With DFT (r2SCAN), we obtain for AgCuCdSnSe4 (space group I-4) a formation energy of -0.4 eV atom⁻¹.
Calculations on TaRuSb(110) (space group F-43m) (sites: 2) with the study of adsorption in the RPA (on RPBE's orbitals and r2SCAN+rVV10's structures) yield a RPA adsorption energy of CO of -1.94 eV and a RPA site-preference energy of CO (top minus best other site) of -0.20 eV.
With DFT (r2SCAN), we obtain for UPt(101) (space group Cmcm) a surface energy γ of 1.2 J/m².
Calculations on Sc6ReO12 (space group R-3) with DFT (r2SCAN) (remark: the magnetic order is undecided) yield a maximum local magnetic moment of 0.44 μ_B, a magnetization of 0.00 T and a FM stabilisation energy against the most favourable competing order of 0.0 meV per magnetic atom.
With hybrid DFT (HSE06), we obtain for Cs2GeTe3O12 (space group R-3m) a calculated minimum direct energy gap of 2.65 eV and a calculated E_g (with SOC) of 2.37 eV.
With DFT (r2SCAN), we obtain for Ba4Mg(20-1) (space group C2/m) (remark: on the first side of (20−1), N next to Ba, H to Ba and Mg) a r²SCAN co-adsorption energy of adjacent NH3 fragments of -1.74 eV.
Calculations on Zr8C3N4 (space group C2/m) with DFT-PBEsol yield a net spin moment of 0.0 μB/atom.
Calculations on Gd3ScMo6O24 (space group P1) with DFT (r2SCAN) yield a formation energy of -2.7 eV atom⁻¹.
With the study of doping limits (r2SCAN, against HSE06's band edges), we obtain for Cs2Li2P2Se6 (space group P2_1/c) an n-type Fermi-level pinning position below the conduction band edge of 1.51 eV.
With DFT (r2SCAN), we obtain for SrCu4P3 (space group P4/mmm) a shear modulus of 55 GPa and a modulus of elasticity of 141 GPa.
Calculations on Sc12Ni6Sn (space group Im-3) with DFT (r2SCAN) (remark: the magnetic order is undecided) yield a maximum local magnetic moment of 0.04 μ_B, a magnetization of 0.05 T, a magnitude of the spin polarization at the Fermi level of 32 % and a FM stabilisation energy against the most favourable competing order of 1 meV per magnetic atom.
With DFT (r2SCAN), we obtain for Hf2CdN (space group Cmcm) a ρ of 12.26 g/cm3, a decomposition energy (negative if stable) of 21 meV atom⁻¹, a crystal binding energy relative to isolated atoms of 5.65 eV atom⁻¹ and a DOS at E_F of 0.39 per eV per atom.
Calculations on CuC2N3 (copper(I) dicyanamide) (space group Cmcm) with r2SCAN+rVV10 (remark: no self-trapped carrier was found) yield a hole self-trapping energy of 0.00 eV.
With DFT (r2SCAN), we obtain for Sr2FePdO6 (space group R-3) a mean atomic volume of 12 Å^3/atom.
Calculations on PrZr6Sb7O24 (space group P1) with DFT (r2SCAN) yield a ρ of 5.57 g/cm3 and a decomposition energy (negative if stable) of 110 meV atom⁻¹.
With DFT (r2SCAN), we obtain for ZrFe15Pt40 (space group P1) a calculated energy gap of 0.0 eV.
Calculations on MgCd3Se4 (space group P-43m) with hybrid DFT (HSE06) yield a calculated energy gap of 2.0 eV.
Calculations on monticellite (calcium magnesium orthosilicate) with r2SCAN (on a learned potential's structures, which DFT didn't relax again where its forces were small, with any size correction from that potential's own relaxations) yield an interstitial Cu migration barrier along the lowest-energy path of 0.677 eV.
Calculations on DyPdGa2(010) (space group Cmcm) with RPBE yield a RPBE-calculated carbon adsorption energy ΔE_C* of 2.381 eV, a RPBE E_ad(CH3) of 0.87 eV and a RPBE adsorption energy difference ΔE_C − ΔE_CH3 of 1.51 eV.
With the study of a defect (r2SCAN+rVV10, against HSE06's band edges), we obtain for a vanadium-for-silicon substitution in Ag2HgSiTe2Se2 (space group C2) a defect formation enthalpy at mid-gap E_F under the growth conditions most favourable to the defect of 0.85 eV.
With learned potential, on a structure that it relaxed and DFT didn't, we obtain for PdSiSe3(20-1) (space group C2/m) (slab: large) a MLIP adsorption energy of O (MLIP-relaxed structure, no DFT relaxation) of 1.57 eV, an adsorption energy of CO predicted by a machine-learned interatomic potential on its own optimized structure, with no DFT optimization of -0.12 eV and a machine-learning force field (MLFF) ΔE_ads(O) − ΔE_ads(CO) after MLFF relaxation with no DFT refinement of 1.69 eV.
Calculations on normal spinel magnesium aluminate(110) with DFT (r2SCAN) yield a surface energy γ of 2.1 J/m². In experiments on MgAl2O4 (spinel, Fd-3m), the mean surface energy is 1.8 J/m² (surface enthalpy, average over faces, derived indirectly, oxide melt solution calorimetry).
Calculations on Cu5Zn4Te3O18 (space group C2/c) with DFT (r2SCAN) yield a shear modulus of 40 GPa and a modulus of elasticity of 109 GPa.
Calculations on PtSnS (space group P213) with HSE06 with spin-orbit coupling where it matters, at 300 K yield a HSE06 hole DOS mass of 1.22 m_0.